α-quartz SiO2, interstitial Ag atom, at the chemical potential limit most favorable to the defect by r2SCAN with HSE06 band edges (remark: further charges may be stable) → formation energy in the +2 charge state with the Fermi level at the valence band maximum -1.63 eV, formation energy in the +1 charge state with the Fermi level at the valence band maximum -1.14 eV, formation energy in the 0 charge state with the Fermi level at the valence band maximum 4.89 eV, formation energy in the -1 charge state with the Fermi level at the valence band maximum 10.84 eV
tetragonal Cd4TeSe2S (space group I-42m), Eu on the Cd site by r2SCAN+rVV10 with HSE06 band edges → number of unpaired electrons in the +1 charge state 6, number of unpaired electrons in the 0 charge state 7
hexagonal NiDyP (space group P6_3/mmc), (10-10)-oriented surface, terminated by 0.5 Dy (out of 2 Dy), with Ni (out of NiP), P (out of NiP), 1.5 Dy (out of 2 Dy) and NiP beneath by r2SCAN → WF 2.90 eV
tetragonal AlCu3 (space group P4/mmm), (110)-oriented surface, terminated by a half layer of Cu, with CuAl beneath by r2SCAN → vertical relaxation of surface copper (negative towards the centre of the slab) -0.23 Å